Ba3Nb2S7 (I4/mmm) was studied in r2SCAN, where its product of λ and the phonons' mean square energy in r2SCAN, with any correction for spin-orbit coupling equals 150 meV², its logarithmic mean energy of the phonons that couple in r2SCAN, with any correction for spin-orbit coupling equals 17.1 meV and its thermodynamic critical field at 0 K equals 0 mT.
TiNbB2 (Amm2) was studied in r2SCAN, where its product of λ and the phonons' mean square energy in r2SCAN, with any correction for spin-orbit coupling equals 773 meV², its logarithmic mean energy of the phonons that couple in r2SCAN, with any correction for spin-orbit coupling equals 39.6 meV and its depairing current density without defects equals 0.00 MA/cm².